Calculated properties

An O atom (neighbours Zn at 2.05 Å (which has 4 O), In at 2.14 Å (5 O), In at 2.23 Å (6 O), In at 2.25 Å (5 O)) in indium zinc oxide (amorphous, 2 In per 1 Zn) (melt-quench model no. 2, without defects, 1 eV smearing, energy calibration from the experimental ZnO peak position) was studied in r2SCAN with half a core hole (remark: such values missed their lab check; a learned potential made the glass), where its onset of the O K-edge absorption (where the cross-section reaches 0.25 Mb) equals 531.58 eV, its centroid of the O K-edge absorption (over 528 to 548 eV) equals 538.01 eV, its peak energy of the O K-edge absorption (1st of 2 peaks) equals 534.0 eV and its peak energy of the O K-edge absorption (2nd of 2 peaks) equals 541.6 eV.

Within LAK with a full core hole on r2SCAN geometries, an O atom (neighbours Ga at 1.90 Å (which has 4 O), Zn at 1.96 Å (5 O), In at 2.07 Å (4 O); 2.66 Å from the defect) at an O vacancy (charge 0; the missing O was bonded to 4 In; nearest metals In at 2.0 Å, In at 2.1 Å, In at 2.5 Å, In at 2.5 Å and Ga at 3.5 Å) in low-density amorphous InGaZnO4 (5.53 g/cm³) (smeared by 1 eV, energy axis anchored to the peak position measured for ZnO) (remark: such values missed their lab check; a learned potential made the glass) is found to have an onset of the O K-edge absorption (where the cross-section reaches 0.25 Mb) of 531.38 eV, a centroid of the O K-edge absorption (over 528 to 548 eV) of 538.30 eV, a peak energy of the O K-edge absorption (1st of 3 peaks) of 534.6 eV, a peak energy of the O K-edge absorption (2nd of 3 peaks) of 537.2 eV and a peak energy of the O K-edge absorption (3rd of 3 peaks) of 546.1 eV.

Within r2SCAN with half a core hole, an O atom (neighbours Zn at 2.02 Å (which has 4 O), In at 2.12 Å (5 O), In at 2.16 Å (5 O), Zn at 2.26 Å (4 O); 1.61 Å from the defect) at an O vacancy (charge +2; the missing O was bonded to 2 In and 2 Zn; nearest metals Zn at 2.1 Å, Zn at 2.2 Å, In at 2.3 Å, In at 2.8 Å and In at 3.3 Å) in indium zinc oxide (amorphous, 1 In per 1 Zn) (smeared by 1 eV, energy axis anchored to the peak position measured for ZnO) (remark: such values missed their lab check; a learned potential made the glass) is found to have an onset of the O K-edge absorption (where the cross-section reaches 0.25 Mb) of 531.41 eV, a centroid of the O K-edge absorption (over 528 to 548 eV) of 538.09 eV and a peak energy of the O K-edge absorption (the only peak) of 536.0 eV.

The O atom (of those within 4 Å) whose 1s level changes most at an O vacancy (charge +2) in amorphous In-Ga-Zn oxide (In:Ga:Zn = 2:1:3) was studied in r2SCAN with half a core hole (remark: such values missed their lab check; a learned potential made the glass; some sites include a lasting rearrangement of the glass), where its onset of the O K-edge absorption (where the cross-section reaches 0.25 Mb, with 1 eV broadening, calibrated to ZnO's measured peak, mean over the 7 sites where it's bonded to 1 In and 3 Zn) equals 531.38 eV, its centroid of the O K-edge absorption (over 528 to 548 eV, with 1 eV broadening, calibrated to ZnO's measured peak, mean over 30 sites) equals 538.61 eV, its centroid of the O K-edge absorption (over 528 to 548 eV, with 1 eV broadening, calibrated to ZnO's measured peak, lowest of 30 sites) equals 537.89 eV, its centroid of the O K-edge absorption (over 528 to 548 eV, with 1 eV broadening, calibrated to ZnO's measured peak, highest of 30 sites) equals 539.19 eV, its scatter (1σ) of the centroid of the O K-edge absorption (over 30 sites) equals 0.30 eV and its centroid of the O K-edge absorption (over 528 to 548 eV, with 1 eV broadening, calibrated to ZnO's measured peak, mean over the 3 sites where it's bonded to 3 In and 1 Zn) equals 538.32 eV.

Within LAK with a full core hole on r2SCAN geometries, an O atom (of a hydroxyl; neighbours Ga at 1.93 Å (which has 4 O), Ga at 2.17 Å (5 O); H at 0.971 Å; 0.97 Å from the defect) at interstitial H (charge +1; as a hydroxyl; nearest metals Ga at 2.4 Å, Ga at 2.7 Å, Ga at 2.7 Å, Ga at 3.4 Å and In at 3.5 Å) in amorphous InGaZnO_x (In/Ga/Zn molar ratio 2/3/1) (smeared by 1 eV, energy axis anchored to the peak position measured for ZnO) (remark: such values missed their lab check; a learned potential made the glass) is found to have an onset of the O K-edge absorption (where the cross-section reaches 0.25 Mb) of 533.95 eV, a centroid of the O K-edge absorption (over 528 to 548 eV) of 539.17 eV, a peak energy of the O K-edge absorption (1st of 3 peaks) of 536.3 eV, a peak energy of the O K-edge absorption (2nd of 3 peaks) of 539.6 eV and a peak energy of the O K-edge absorption (3rd of 3 peaks) of 543.7 eV.

An O atom (neighbours Ga at 1.88 Å (which has 4 O), Ga at 2.02 Å (5 O), In at 2.29 Å (5 O), In at 2.39 Å (6 O)) in amorphous InGaZnO_x (In/Ga/Zn molar ratio 3/2/1) (melt-quench model no. 4, without defects, 1 eV smearing, energy calibration from the experimental ZnO peak position) was studied in r2SCAN with a full core hole (remark: such values missed their lab check; a learned potential made the glass), where its onset of the O K-edge absorption (where the cross-section reaches 0.25 Mb) equals 532.11 eV, its centroid of the O K-edge absorption (over 528 to 548 eV) equals 538.52 eV, its peak energy of the O K-edge absorption (1st of 4 peaks) equals 534.0 eV, its peak energy of the O K-edge absorption (2nd of 4 peaks) equals 536.3 eV, its peak energy of the O K-edge absorption (3rd of 4 peaks) equals 539.2 eV and its peak energy of the O K-edge absorption (4th of 4 peaks) equals 542.8 eV.

An O atom (neighbours Ga at 1.89 Å (which has 4 O), Ga at 1.92 Å (4 O), Zn at 2.04 Å (4 O), Zn at 2.06 Å (4 O)) in gallium zinc oxide (amorphous, 1 Ga per 2 Zn) (melt-quench model no. 3, without defects, 1 eV smearing, energy calibration from the experimental ZnO peak position) was studied in r2SCAN with a full core hole (remark: such values missed their lab check; a learned potential made the glass), where its onset of the O K-edge absorption (where the cross-section reaches 0.25 Mb) equals 533.16 eV, its centroid of the O K-edge absorption (over 528 to 548 eV) equals 538.68 eV and its peak energy of the O K-edge absorption (the only peak) equals 536.0 eV.

Within LAK with a full core hole on r2SCAN geometries, an O atom (neighbours Ga at 1.91 Å (which has 3 O), In at 2.09 Å (6 O), In at 2.10 Å (6 O); 3.18 Å from the defect) at an O vacancy (charge 0; the missing O was bonded to 1 In and 2 Ga; nearest metals Ga at 1.5 Å, Ga at 1.8 Å, In at 2.9 Å, In at 2.9 Å and Zn at 3.2 Å) in amorphous InGaZnO_x (In/Ga/Zn molar ratio 1/2/1) (smeared by 1 eV, energy axis anchored to the peak position measured for ZnO) (remark: such values missed their lab check; a learned potential made the glass) is found to have an onset of the O K-edge absorption (where the cross-section reaches 0.25 Mb) of 531.37 eV, a centroid of the O K-edge absorption (over 528 to 548 eV) of 538.54 eV, a peak energy of the O K-edge absorption (1st of 2 peaks) of 533.2 eV and a peak energy of the O K-edge absorption (2nd of 2 peaks) of 539.2 eV.

Within r2SCAN with half a core hole, an O atom (of a hydroxyl; neighbours Ga at 1.86 Å (which has 5 O), In at 2.24 Å (6 O); H at 0.996 Å; 1.0 Å from the defect) at interstitial H (charge +1; as a hydroxyl; nearest metals Ga at 2.4 Å, In at 2.6 Å, In at 2.8 Å, In at 2.9 Å and Zn at 3.2 Å) in amorphous InGaZnO_x (In/Ga/Zn molar ratio 10/1/1) (smeared by 1 eV, energy axis anchored to the peak position measured for ZnO) (remark: such values missed their lab check; a learned potential made the glass; includes a lasting rearrangement of the glass) is found to have an onset of the O K-edge absorption (where the cross-section reaches 0.25 Mb) of 533.87 eV, a centroid of the O K-edge absorption (over 528 to 548 eV) of 540.01 eV, a peak energy of the O K-edge absorption (1st of 2 peaks) of 536.0 eV and a peak energy of the O K-edge absorption (2nd of 2 peaks) of 540.3 eV.

An O atom (neighbours Ga at 1.80 Å (which has 4 O), Ga at 1.83 Å (4 O), In at 2.22 Å (4 O); 3.0 Å from the defect) at an O vacancy (charge 0; the missing O was bonded to 1 In and 3 Ga; nearest metals In at 1.8 Å, Ga at 1.9 Å, Ga at 2.3 Å, Ga at 2.3 Å and Ga at 3.2 Å) in indium gallium oxide (amorphous, 1 In per 2 Ga) (smeared by 1 eV, energy axis anchored to the peak position measured for ZnO) was studied in r2SCAN with half a core hole (remark: such values missed their lab check; a learned potential made the glass), where its onset of the O K-edge absorption (where the cross-section reaches 0.25 Mb) equals 532.05 eV, its centroid of the O K-edge absorption (over 528 to 548 eV) equals 539.36 eV, its peak energy of the O K-edge absorption (1st of 4 peaks) equals 534.3 eV, its peak energy of the O K-edge absorption (2nd of 4 peaks) equals 536.7 eV, its peak energy of the O K-edge absorption (3rd of 4 peaks) equals 538.7 eV and its peak energy of the O K-edge absorption (4th of 4 peaks) equals 546.0 eV.

Within r2SCAN with half a core hole, an O atom (of a hydroxyl; neighbours In at 2.24 Å (which has 6 O), In at 2.28 Å (5 O), In at 2.33 Å (6 O); H at 1.004 Å; 1.0 Å from the defect) at interstitial H (charge +1; as a hydroxyl; nearest metals In at 2.6 Å, In at 2.6 Å, In at 2.6 Å, In at 2.8 Å and In at 3.2 Å) in amorphous In-Ga oxide (In:Ga = 3:1) (1 eV broadening, energy scale calibrated to ZnO's measured peak) (remark: such values missed their lab check; a learned potential made the glass; includes a lasting rearrangement of the glass) is found to have an onset of the O K-edge absorption (where the cross-section reaches 0.25 Mb) of 532.78 eV, a centroid of the O K-edge absorption (over 528 to 548 eV) of 539.91 eV, a peak energy of the O K-edge absorption (1st of 3 peaks) of 534.0 eV, a peak energy of the O K-edge absorption (2nd of 3 peaks) of 540.1 eV and a peak energy of the O K-edge absorption (3rd of 3 peaks) of 541.6 eV.

Within r2SCAN with a full core hole, an O atom (neighbours Ga at 1.93 Å (which has 5 O), In at 2.11 Å (6 O), In at 2.27 Å (6 O)) in amorphous In-Ga-Zn oxide (In:Ga:Zn = 1:4:1) (defect-free, quenched sample 2, 1 eV broadening, energy scale calibrated to ZnO's measured peak) (remark: such values missed their lab check; a learned potential made the glass) is found to have an onset of the O K-edge absorption (where the cross-section reaches 0.25 Mb) of 531.22 eV, a centroid of the O K-edge absorption (over 528 to 548 eV) of 538.51 eV, a peak energy of the O K-edge absorption (1st of 5 peaks) of 532.8 eV, a peak energy of the O K-edge absorption (2nd of 5 peaks) of 534.1 eV, a peak energy of the O K-edge absorption (3rd of 5 peaks) of 538.7 eV and a peak energy of the O K-edge absorption (4th of 5 peaks) of 543.1 eV.

Within r2SCAN with half a core hole, an O atom (neighbours Zn at 2.01 Å (which has 4 O), In at 2.04 Å (6 O), Zn at 2.07 Å (4 O), In at 2.11 Å (6 O)) in indium zinc oxide (amorphous, 5 In per 1 Zn) (melt-quench model no. 6, without defects, 1 eV smearing, energy calibration from the experimental ZnO peak position) (remark: such values missed their lab check; a learned potential made the glass) is found to have an onset of the O K-edge absorption (where the cross-section reaches 0.25 Mb) of 531.82 eV, a centroid of the O K-edge absorption (over 528 to 548 eV) of 538.70 eV, a peak energy of the O K-edge absorption (1st of 2 peaks) of 533.5 eV and a peak energy of the O K-edge absorption (2nd of 2 peaks) of 539.2 eV.

Within LAK with a full core hole on r2SCAN geometries, an O atom (neighbours Ga at 1.83 Å (which has 4 O), Ga at 1.85 Å (4 O), Zn at 1.97 Å (4 O)) in gallium zinc oxide (amorphous, 2 Ga per 1 Zn) (melt-quench model no. 5, without defects, 1 eV smearing, energy calibration from the experimental ZnO peak position) (remark: such values missed their lab check; a learned potential made the glass) is found to have an onset of the O K-edge absorption (where the cross-section reaches 0.25 Mb) of 532.92 eV, a centroid of the O K-edge absorption (over 528 to 548 eV) of 538.67 eV, a peak energy of the O K-edge absorption (1st of 2 peaks) of 535.8 eV and a peak energy of the O K-edge absorption (2nd of 2 peaks) of 545.6 eV.

An O atom (neighbours Zn at 1.96 Å (which has 4 O), Zn at 2.09 Å (4 O), In at 2.18 Å (5 O), In at 2.20 Å (5 O)) in amorphous InGaZnO_x (In/Ga/Zn molar ratio 2/1/2) (melt-quench model no. 5, without defects, 1 eV smearing, energy calibration from the experimental ZnO peak position) was studied in r2SCAN with half a core hole (remark: such values missed their lab check; a learned potential made the glass), where its onset of the O K-edge absorption (where the cross-section reaches 0.25 Mb) equals 531.40 eV, its centroid of the O K-edge absorption (over 528 to 548 eV) equals 538.48 eV, its peak energy of the O K-edge absorption (1st of 3 peaks) equals 533.4 eV, its peak energy of the O K-edge absorption (2nd of 3 peaks) equals 536.0 eV and its peak energy of the O K-edge absorption (3rd of 3 peaks) equals 539.3 eV.

Within LAK with a full core hole on r2SCAN geometries, an O atom (neighbours Zn at 1.97 Å (which has 4 O), Zn at 1.98 Å (4 O), Zn at 2.00 Å (3 O), In at 2.14 Å (5 O); 3.66 Å from the defect) at an O vacancy (charge 0; the missing O was bonded to 1 In and 3 Zn; nearest metals Zn at 1.6 Å, Zn at 1.7 Å, In at 2.2 Å, Zn at 2.6 Å and Zn at 3.1 Å) in indium zinc oxide (amorphous, 1 In per 5 Zn) (smeared by 1 eV, energy axis anchored to the peak position measured for ZnO) (remark: such values missed their lab check; a learned potential made the glass) is found to have an onset of the O K-edge absorption (where the cross-section reaches 0.25 Mb) of 531.46 eV, a centroid of the O K-edge absorption (over 528 to 548 eV) of 538.92 eV, a peak energy of the O K-edge absorption (1st of 4 peaks) of 532.4 eV, a peak energy of the O K-edge absorption (2nd of 4 peaks) of 535.2 eV, a peak energy of the O K-edge absorption (3rd of 4 peaks) of 539.8 eV and a peak energy of the O K-edge absorption (4th of 4 peaks) of 545.0 eV.

An O atom (neighbours In at 2.02 Å (which has 5 O), In at 2.05 Å (5 O), In at 2.19 Å (6 O); 2.14 Å from the defect) at an O vacancy (charge +2; the missing O was bonded to 4 In; nearest metals In at 2.3 Å, In at 2.3 Å, In at 2.5 Å, In at 2.7 Å and Ga at 3.8 Å) in indium gallium oxide (amorphous, 2 In per 1 Ga) (smeared by 1 eV, energy axis anchored to the peak position measured for ZnO) was studied in LAK with a full core hole on r2SCAN geometries (remark: such values missed their lab check; a learned potential made the glass), where its onset of the O K-edge absorption (where the cross-section reaches 0.25 Mb) equals 531.26 eV, its centroid of the O K-edge absorption (over 528 to 548 eV) equals 538.39 eV, its peak energy of the O K-edge absorption (1st of 3 peaks) equals 533.2 eV, its peak energy of the O K-edge absorption (2nd of 3 peaks) equals 536.5 eV and its peak energy of the O K-edge absorption (3rd of 3 peaks) equals 541.7 eV.

An O atom (neighbours Ga at 1.88 Å (which has 4 O), Ga at 1.88 Å (4 O), Ga at 1.94 Å (4 O)) in indium gallium oxide (amorphous, 1 In per 5 Ga) (melt-quench model no. 5, without defects, 1 eV smearing, energy calibration from the experimental ZnO peak position) was studied in r2SCAN with a full core hole (remark: such values missed their lab check; a learned potential made the glass), where its onset of the O K-edge absorption (where the cross-section reaches 0.25 Mb) equals 532.94 eV, its centroid of the O K-edge absorption (over 528 to 548 eV) equals 538.90 eV, its peak energy of the O K-edge absorption (1st of 3 peaks) equals 534.7 eV, its peak energy of the O K-edge absorption (2nd of 3 peaks) equals 538.2 eV and its peak energy of the O K-edge absorption (3rd of 3 peaks) equals 542.4 eV.

An O atom (neighbours Ga at 1.79 Å (which has 4 O), Ga at 1.81 Å (4 O)) in gallium zinc oxide (amorphous, 5 Ga per 1 Zn) (melt-quench model no. 3, without defects, 1 eV smearing, energy calibration from the experimental ZnO peak position) was studied in LAK with a full core hole on r2SCAN geometries (remark: such values missed their lab check; a learned potential made the glass), where its onset of the O K-edge absorption (where the cross-section reaches 0.25 Mb) equals 531.58 eV, its centroid of the O K-edge absorption (over 528 to 548 eV) equals 538.28 eV, its peak energy of the O K-edge absorption (1st of 2 peaks) equals 533.5 eV and its peak energy of the O K-edge absorption (2nd of 2 peaks) equals 537.5 eV.

Within r2SCAN with half a core hole, the O atom (of those within 4 Å) whose 1s level changes most at an O vacancy (charge +2) in amorphous InGaZnO_x (In/Ga/Zn molar ratio 4/1/1) (remark: such values missed their lab check; a learned potential made the glass; some sites include a lasting rearrangement of the glass) is found to have an onset of the O K-edge absorption (where the cross-section reaches 0.25 Mb, with 1 eV broadening, calibrated to ZnO's measured peak, mean over 31 sites) of 531.36 eV, an onset of the O K-edge absorption (where the cross-section reaches 0.25 Mb, with 1 eV broadening, calibrated to ZnO's measured peak, lowest of 31 sites) of 530.20 eV, an onset of the O K-edge absorption (where the cross-section reaches 0.25 Mb, with 1 eV broadening, calibrated to ZnO's measured peak, highest of 31 sites) of 532.45 eV, a scatter (1σ) of the onset of the O K-edge absorption (over 31 sites) of 0.53 eV, an onset of the O K-edge absorption (where the cross-section reaches 0.25 Mb, with 1 eV broadening, calibrated to ZnO's measured peak, mean over the 5 sites where it's bonded to 2 In and 1 Ga) of 531.76 eV and an onset of the O K-edge absorption (where the cross-section reaches 0.25 Mb, with 1 eV broadening, calibrated to ZnO's measured peak, mean over the 4 sites where it's bonded to 2 In, 1 Ga and 1 Zn) of 531.41 eV.

Within r2SCAN with a full core hole, an O atom (neighbours In at 2.14 Å (which has 5 O), In at 2.15 Å (6 O), In at 2.21 Å (5 O), In at 2.38 Å (6 O); 2.42 Å from the defect) at an O vacancy (charge 0; the missing O was bonded to 4 In; nearest metals In at 2.0 Å, In at 2.2 Å, In at 2.5 Å, In at 2.5 Å and In at 3.4 Å) in amorphous In2O3 (1 eV broadening, energy scale calibrated to ZnO's measured peak) (remark: such values missed their lab check; a learned potential made the glass; it may ionize in a larger cell) is found to have an onset of the O K-edge absorption (where the cross-section reaches 0.25 Mb) of 530.72 eV, a centroid of the O K-edge absorption (over 528 to 548 eV) of 538.19 eV, a peak energy of the O K-edge absorption (1st of 3 peaks) of 533.4 eV, a peak energy of the O K-edge absorption (2nd of 3 peaks) of 535.7 eV and a peak energy of the O K-edge absorption (3rd of 3 peaks) of 539.4 eV.

Within r2SCAN with half a core hole, an O atom (of a hydroxyl; neighbours Ga at 1.93 Å (which has 4 O), Zn at 2.05 Å (4 O), In at 2.24 Å (6 O); H at 0.980 Å; 0.98 Å from the defect) at interstitial H (charge +1; as a hydroxyl; nearest metals Ga at 2.4 Å, Zn at 2.6 Å, In at 2.7 Å, Ga at 2.8 Å and In at 2.9 Å) in amorphous InGaZnO_x (In/Ga/Zn molar ratio 2/2/1) (smeared by 1 eV, energy axis anchored to the peak position measured for ZnO) (remark: such values missed their lab check; a learned potential made the glass) is found to have an onset of the O K-edge absorption (where the cross-section reaches 0.25 Mb) of 534.51 eV, a centroid of the O K-edge absorption (over 528 to 548 eV) of 540.28 eV and a peak energy of the O K-edge absorption (the only peak) of 539.4 eV.

Within LAK with a full core hole on r2SCAN geometries, the mean spectrum of 64 random O atoms in Ga2O3 in the amorphous phase (1 eV-broadened spectrum of the pristine material, energy-calibrated to the exp. ZnO peak) (remark: such values missed their lab check; a learned potential made the glass) is found to have an onset of the O K-edge absorption (where the cross-section reaches 0.25 Mb) of 532.72 eV, a centroid of the O K-edge absorption (over 528 to 548 eV) of 538.91 eV and a peak energy of the O K-edge absorption (the only peak) of 534.6 eV.

Within LAK with a full core hole on r2SCAN geometries, an O atom (neighbours Ga at 1.83 Å (which has 4 O), Ga at 1.85 Å (4 O), Zn at 1.96 Å (4 O)) in amorphous InGaZnO_x (In/Ga/Zn molar ratio 1/3/2) (melt-quench model no. 7, without defects, 1 eV smearing, energy calibration from the experimental ZnO peak position) (remark: such values missed their lab check; a learned potential made the glass) is found to have an onset of the O K-edge absorption (where the cross-section reaches 0.25 Mb) of 532.80 eV, a centroid of the O K-edge absorption (over 528 to 548 eV) of 538.67 eV, a peak energy of the O K-edge absorption (1st of 2 peaks) of 535.2 eV and a peak energy of the O K-edge absorption (2nd of 2 peaks) of 537.9 eV.